Calculated properties

crystal & symmetry & case & functional & remark & result \\
\hline
In2Sb2Te3Se3 & Pm, #6 & - & PET-MAD-S 1.6 (machine-learned potential) & doubtful: it includes the strain energy of another functional's geometry & formation energy from the elements -0.4 eV atom⁻¹ \\
wurtzite boron monophosphide & - & uniaxially strained by -3.6% along [0001] & r²SCAN & - & E_strained − E_unstrained 24.20 meV atom⁻¹; uniaxial tensile stress (negative in compression) -19.05 GPa \\
MgCuVO4 & Cmcm & - & r²SCAN & - & cell volume per atom 11 Å3/atom \\
RbIn4 & I4/mmm, #139 & - & r²SCAN+SOC & - & calculated electronic band gap 0.0 eV \\
WF3 & C2/m & - & HSE06 & - & calculated minimum direct energy gap 1.063 eV \\
FeCo3 & R-3m, #166 & - & r²SCAN & - & formation energy from the elements 0.0 eV atom⁻¹ \\
Zr3Zn2In & P4/mmm, #123 & - & PBEsol & - & cell volume per atom 19 Å3/atom \\
CdRhNiHg & F-43m & on the lattice of CdRhNiIn & rMS-RPBEl & - & net spin moment 0.0 μ_B/atom \\
SrCaAg2 & Amm2, #38 & - & PET-OMat-S (machine-learned potential) & - & bulk modulus B_0 31 GPa \\
LaPdZn2Al & Imm2, #44 & - & PBEsol & without LO-TO splitting & highest optical phonon frequency at Γ 270 1/cm \\
TiSi3Ge4 & Pm, #6 & - & LAK & doubtful: it includes the strain energy of another functional's geometry & formation energy from the elements 0.2 eV atom⁻¹ \\
AcRhH6 & R-3m & - & r²SCAN & - & cell volume per atom 10 Å3/atom \\
Sn2GeSe2S & Cm, #8 & - & LDA & doubtful: it includes the strain energy of another functional's geometry & alloy formation enthalpy from the P3m1 parent compounds Sn2GeSe3 and Sn2GeS3 5.283 meV atom⁻¹ \\
MgCdSnS3 & Cm, #8 & - & AM05 & - & calculated electronic band gap 0.6 eV \\
Ba2AlIn3Se4Te4 & Pm, #6 & - & HSE06 & - & calculated electronic band gap 2.3 eV \\
La2CN2O2 & P-3m1, #164 & - & B3LYP & - & calculated minimum direct energy gap 5.389 eV \\
MgBeZn2Se4 & R3m, #160 & fixed MgBeZn2S4 cell & r²SCAN & - & calculated minimum direct energy gap 3.107 eV \\
Ba4BiTaO8 & Cmmm, #65 & - & r²SCAN+D3(BJ) & without LO-TO splitting & highest optical phonon frequency at Γ 801 1/cm \\
RbLiWO4 & I-4 & -3.6% uniaxial strain along [001] & r²SCAN & without LO-TO splitting & highest optical phonon frequency at Γ 961 1/cm \\
Al3BN2P2 & P-4m2 & +0.8% biaxial strain in the (001) plane & PET-OMat-S+D3(BJ) (machine-learned potential) & - & cell volume per atom 13 Å3/atom \\
Hf2SnSb3 & P-4m2, #115 & - & PBEsol & - & elastic modulus C33 202.8 GPa; elastic modulus C44 39.39 GPa; ħω_p (directional average) 3.614 eV; intraband plasma energy for polarisation parallel to the basal plane 4.103 eV; Drude plasma frequency for light polarized along c 2.348 eV; product of resistivity and electron mean free path, averaged over directions 24.35 10⁻¹⁶ Ω m² \\
Ga2Sc3N5 & R3m, #160 & - & r²SCAN & - & electron effective mass 0.25 mₑ \\
LaAuGa2Al4 & P4/mmm, #123 & - & HSE06 & - & mean density of states in a window of roughly ±0.2 eV centred on E_F 0.197 states/eV per atom; polycrystalline shear modulus in the Voigt-Reuss-Hill approximation 45.09 GPa; Hill Young's modulus E_H 115.7 GPa; elastic modulus C11 121.4 GPa; elastic modulus C12 73.33 GPa; elastic modulus C13 63.41 GPa \\
LuZnGa2 & P4/mmm, #123 & - & PBEsol & - & cell volume per atom 17 Å3/atom \\